DFT results

According to r2SCAN, Ni₃Ta₄ [P6/mmm] has a calculated density of 14.66 g cm⁻³, a signed distance to the hull of all other phases (positive above) of 62 meV per atom, an atomization energy per atom of 6.75 eV per atom and an electronic DOS g(E_F) of 0.90 per eV per atom.